{"compound": "Ag3SeF2", "space_group": "Immm", "system": "(010) surface, 10.3 Å film", "method": "HSE03+SOC", "electronic density of states near the Fermi level (within about 0.2 eV) [states/eV per atom]": 0.204}
{"compound": "Pd3Cu", "space_group": "P63/mmc, no. 194", "method": "r2SCAN", "electronic density of states near the Fermi level (within about 0.2 eV) [states/eV per atom]": 1.129}
{"compound": "Mg2Co3Ga", "system": "(10-10)-oriented film, thickness ≈ 8 Å, indices referred to the ordered cell, Ru substituted for the outermost Co", "method": "PBEsol", "electronic density of states near the Fermi level (within about 0.2 eV) [states/eV per atom]": 1.010, "spin polarization around the Fermi energy [%]": -45.18, "maximum spin magnetic moment on a single atom [μB]": 1.393}
{"compound": "AuInSb(11-20) surface", "space_group": "P3m1, no. 156", "system": "12.2 Å slab", "method": "r2SCAN", "electronic density of states near the Fermi level (within about 0.2 eV) [states/eV per atom]": 0.442}
{"compound": "Zr3Au2Zn4", "system": "(001)-oriented film, thickness ≈ 14 Å, indexed as {10-11} in the underlying hexagonal cell, Cu substituted for the outermost Zn", "method": "r2SCAN", "electronic density of states near the Fermi level (within about 0.2 eV) [states/eV per atom]": 0.600}
{"compound": "Hf2NiC", "space_group": "Cmcm, no. 63", "method": "mBEEF", "electronic density of states near the Fermi level (within about 0.2 eV) [states/eV per atom]": 0.398}
{"compound": "Ba2IrPdIn4(010) surface", "space_group": "Amm2, no. 38", "system": "4.5 Å slab", "method": "PBEsol", "electronic density of states near the Fermi level (within about 0.2 eV) [states/eV per atom]": 0.527}
{"compound": "LaNi2SbN", "space_group": "Cmcm", "system": "(100) surface, 5.6 Å film", "method": "MGGAC", "electronic density of states near the Fermi level (within about 0.2 eV) [states/eV per atom]": 0.771}
{"compound": "Sc3RhCo2Ge3", "space_group": "Amm2", "system": "(010) surface, 11.0 Å film", "method": "HSE06", "electronic density of states near the Fermi level (within about 0.2 eV) [states/eV per atom]": 0.413}
{"compound": "ordered FeGe0.5Si0.5(110) surface", "space_group": "P4/mmm, no. 123", "system": "7.9 Å slab", "method": "PBEsol", "electronic density of states near the Fermi level (within about 0.2 eV) [states/eV per atom]": 0.872}
{"compound": "VSn2(0001) surface", "space_group": "P6222, no. 180", "system": "12.1 Å slab", "method": "LDA", "electronic density of states near the Fermi level (within about 0.2 eV) [states/eV per atom]": 1.064, "spin polarization around the Fermi energy [%]": 11.11, "maximum spin magnetic moment on a single atom [μB]": 1.856}
{"compound": "Ta2Nb2C3", "system": "(11-20)-oriented film, thickness ≈ 8 Å, indices referred to the ordered cell, Ti substituted for the outermost Ta", "method": "r2SCAN", "electronic density of states near the Fermi level (within about 0.2 eV) [states/eV per atom]": 0.541}